compound & case & method & remark & molecular adsorption energy, E(surface + molecule) − E(surface) − E(molecule) [eV] \\
\hline
hydroxylated monoclinic HfO2(-111), with 2.3 terminal OH and 2.3 bridging OH per nm² & (dimethylamino)trimethylsilane adsorbed, 1.31 nm² cell & r2SCAN+rVV10 & not checked against measurements & -1.25 \\
amorphous SiO2 with 4.1 OH per nm² & MoO2Cl2 adsorbed on a full inhibitor layer of aniline (bound by aniline + OH* → C6H6N* + H2O; 3.4 per nm²), less one molecule per cell,, 1.45 nm² cell & rev-vdW-DF2//r2SCAN+rVV10 & not checked against measurements; one patch of a glass that a learned potential made; the slab has a lower form & -0.58 \\
clean ruthenium (0001) surface & bis(ethylcyclopentadienyl)ruthenium adsorbed on a full inhibitor layer of chlorotrimethylsilane (bound by SiMe3Cl → SiC3H8Cl* + ½ H2; 1.9 per nm²), supercell area of 1.57 nm² & rev-vdW-DF2//r2SCAN+rVV10 & not checked against measurements & -0.89 \\
amorphous Si$_3$N$_4$ surface with 4.3 NH$_2$ nm⁻² and 4.3 NH nm⁻² & MoO2Cl2 adsorbed on a full inhibitor layer of hexafluoroacetylacetone (enol) (bound by Hhfac + NH2* → C5HO2F6* + NH3; 1.7 per nm²), less one molecule per cell,, supercell area of 1.16 nm² & rev-vdW-DF2//r2SCAN+rVV10 & not checked against measurements; one patch of a glass that a learned potential made; the slab has a lower form & -0.98 \\
bare W(110) & (cyclopentadienyl)trimethoxohafnium adsorbed on a full inhibitor layer of acetic acid (bound by AcOH → C2H3O2* + ½ H2; 7.4 per nm²), 1.48 nm² cell & optB88-vdW//r2SCAN+rVV10 & not checked against measurements & -0.70 \\
clean copper (111) surface & tetrakis(tert-butoxo)hafnium adsorbed on a full inhibitor layer of 3-hexyne (bound by hexyne → C6H9* + ½ H2; 2.7 per nm²), less one molecule per cell,, supercell area of 1.48 nm² & optB88-vdW//r2SCAN+rVV10 & not checked against measurements & -1.37 \\
bare Mo(110) & tetrakis(dimethylamido)molybdenum adsorbed on a full inhibitor layer of butanethiol (bound by BuSH → C4H9S* + ½ H2; 5.9 per nm²), 1.54 nm² cell & r2SCAN+rVV10 & not checked against measurements & -0.45 \\
TiN (100), bare & MoCl5 adsorbed on a full inhibitor layer of thiophene (bound by thiophene → C4H3S* + ½ H2; 3.9 per nm²), supercell area of 1.78 nm² & rev-vdW-DF2//r2SCAN+rVV10 & not checked against measurements & -2.12 \\
amorphous Al$_2$O$_3$ with 7.2 OH/nm² & tricarbonyl(trimethylenemethane)ruthenium adsorbed on a full inhibitor layer of butylphosphonic acid (bound by BuPO3H2 + OH* → PC4H10O3* + H2O; 5.4 per nm²), supercell area of 1.11 nm² & rev-vdW-DF2//r2SCAN+rVV10 & not checked against measurements; one patch of a glass that a learned potential made; the reference layer relaxed to a lower form; the slab has a lower form & -0.49 \\